OFR2 run on Co₂ZrSi₂ (I4/mmm), point defect In_Si, 1 in 10 (remark: doubtful: it includes the strain energy of another functional's geometry) finished: ΔE_sub = 2.93 eV
PET-OMat-S (machine-learned potential) run on WTi₂Si₂C₅ (R3m), point defect Si_W[0], 40-atom cell, from the pure elements finished: ΔEf = -0.54 eV
DFT-PBEsol run on CrRuFeGe (R3m), point defect V_Ge[0], 32-atom cell finished: mean outward NN displacement Δr around the defect = -0.048 angstrom, maximum host-atom displacement Δr_max = 0.077 angstrom
DFT (LDA) run on TiV3 (Cmcm), (010) surface, 8.6 Å film (remark: doubtful: it includes the strain energy of another functional's geometry) finished: surface energy γ = 2.35 J/m2
hybrid DFT (HSE06) run on Ca₃Cu₂Ga₉ (C2/m), point defect V_Ga[0] (6-fold site), 28-atom cell finished: average DOS within approximately ±0.4 eV of the Fermi level = 0.232 states/eV per atom
optB88-vdW run on MgAgInSe3 (Cm), (010) surface, 4.2 Å film (remark: doubtful: it includes the strain energy of another functional's geometry) finished: surface energy γ = 0.42 J/m2
PET-MAD-S 1.6 (machine-learned potential) run on Nb₂GaC (niobium gallium carbide) (R3̄m), point defect Cd_Ga, 1 in 7 finished: ΔE_sub = 0.89 eV
SCAN run on TlKS (Pnma) finished: photon energy at which the absorption coefficient reaches 10 μm⁻¹ = 2.621 eV, spectral reflectance at 589 nm = 23.60 %, 589 nm refractive index = 2.884, Im(ñ) at 589 nm = 0.122, 193 nm refractive index = 0.848, Im(ñ) at 193 nm = 1.218
HLE17 run on Cr2FeGaN (P4/mmm), neutral Fe vacancy, 30-atom cell finished: average DOS within approximately ±0.4 eV of the Fermi level = 0.588 states/eV per atom, spin polarization near the Fermi level = 7.21 %, total spin magnetic moment of the cell = 53.8 Bohr magnetons, maximum local spin moment = 3.593 Bohr magnetons
optB88-vdW run on half-Heusler TiPtGe (F-43m), Sc substituting for Ge, 1 in 8 finished: theoretical widest band gap in the vicinity of the Fermi level = 0.329 eV, theoretical HOMO-LUMO gap = 0.000 eV
PET-MAD-S 1.6 (machine-learned potential) run on SrLaAu3 (Cmcm), (001) surface, 9.1 Å film finished: surface energy γ = 0.88 J/m2
DFT-PBEsol run on Sr₂Ti₂AsSbOF₂ (I4mm), (100) surface, 4.0 Å film finished: surface energy γ = 0.92 J/m2
DFT (r2SCAN) run on KGaCr₂O₈ (C2/m), point defect Kᵢ[0], 36-atom cell, from the pure elements (remark: doubtful) finished: ΔEf = -2.13 eV
hybrid DFT (HSE06) run on Ti4GaAlN2 (P-6m2) finished: average DOS within approximately ±0.4 eV of the Fermi level = 0.323 states/eV per atom
PET-OMat-S (machine-learned potential) run on Na₂MgSnSe₄ (I4̄) (remark: doubtful: it relaxed to a cell whose proportions differ from the given one's by over 8%) finished: formation energy from the elements = -0.91 eV atom⁻¹
DFT (r2SCAN) run on Cs₂LiRhCl₆ (P3̄m1), point defect S_Cl, 1 in 18 finished: total spin magnetic moment of the cell = 1 Bohr magnetons, maximum local spin moment = 0.475 Bohr magnetons
DFT-PBEsol run on AuAgS₄ (P2/c) (remark: doubtful: it relaxed to a cell whose proportions differ from the given one's by over 8%) finished: median energy of optical transitions = 1.851 eV
SevenNet-l3i5 (machine-learned potential) run on Al₂Si₂S₃O₃ (P1) finished: compression modulus = 68 GPa
vdW-DF3-opt1 run on YNbN₂ (Pnma), (010) surface, 8.1 Å film finished: average DOS within approximately ±0.2 eV of the Fermi level = 0.418 states/eV per atom
DFT (r2SCAN) run on Ta₅As₂P₃ (P6̄m2), point defect Al_As, 1 in 6 finished: cell parameter a = 3.320 angstrom, c lattice constant = 17.16 angstrom, mean dopant-site bond length (CN = 6) = 2.693 angstrom, volume change per atom = -0.049 %
DFT-PBEsol run on Zr₄PtCu (P4/mmm), (110) surface, 4.6 Å film finished: E_vac − EF = 3.89 eV
PBEsol+DMFT run on Ba₂MoCrO₆ (Fm3̄m), point defect Al_Mo, 1 in 4 finished: largest screened d-shell local moment in the paramagnetic phase = 2.844 Bohr magnetons, instantaneous d-shell moment (maximum over sites) = 3.022 Bohr magnetons
HSEsol run on Fr₂HCl (R3̄m), (112̄0) surface, 14.2 Å film finished: electron affinity = 0.83 eV
HSEsol run on Pd₄As (P4̄2₁c), (001) surface, 11.3 Å film finished: average DOS within approximately ±0.2 eV of the Fermi level = 0.416 states/eV per atom